formula  symmetry  method  remark  B/G  longitudinal wave speed cL [km/s]  transverse speed of sound [km/s]  vm [km/s]  θD [K]  κL,min [W m⁻¹ K⁻¹]
Fe3RhAs4  Pm  r²SCAN  metallic, and in good metals electrons carry most of the heat  1.31  4.83  2.97  3.28  398  1.0